Compound & Symmetry & System & Method & CBM depth below vacuum [eV] \\
\hline
Al$_4$Sr$_3$O$_9$ & #2 & (100) surface, O-terminated, with Sr beneath, from the bulk band edges & HSE & 0.6 \\
NbCrBa$_2$O$_6$ & #194 & (10$\bar{1}$0) surface, terminated by half a plane of O, with Ba$_3$Nb$_2$O$_2$ beneath, from the bulk band edges & r2SCAN+U & 3.1 \\
AgBa$_2$F$_8$ & #71 & (112) surface, F-terminated, with Ba beneath, from the bulk band edges & r²SCAN & 6.2 \\
Ba3Si4P6 & P21/m & (001) surface, ending in 2 P over Ba, from the bulk band edges & HSE & 3.5 \\
wurtz-stannite MnCu$_2$SiS$_4$ & - & (120) surface, CuS-terminated, with MnS and S beneath, from the bulk band edges & r²SCAN & 3.5 \\
YScTe3 & P21/m & (001) surface, ending in Te over Y, from the bulk band edges & r2SCAN+rVV10 & 5.8 \\
BaGe$_7$P$_{12}$ & #148 & (10$\bar{1}$1) surface, Ge-terminated, with P beneath, from the bulk band edges & r²SCAN & 4.0 \\
GaBiTeO$_6$ & #149 & (10$\bar{1}$0) surface, BiO$_2$-terminated, with Te beneath, from the bulk band edges & HSE & 2.8 \\
InKP$_2$O$_7$ & #14 & (001) surface, terminated by half a plane of O, with O beneath, from the bulk band edges & HSE & 2.6 \\
PtY$_2$BaO$_5$ & #127 & (100) surface, Y-terminated, with 2 O beneath, from the bulk band edges & r²SCAN & 0.6 \\
AgSbSe$_2$F$_6$ & #15 & (100) surface, AgF$_2$-terminated, with F beneath, from the bulk band edges & r²SCAN & 6.0 \\
MgCa$_3$Te$_4$ & #65 & (010) surface, Ca$_2$Te$_2$-terminated, with CaMgTe$_2$ beneath, from the bulk band edges & HSE & 2.4 \\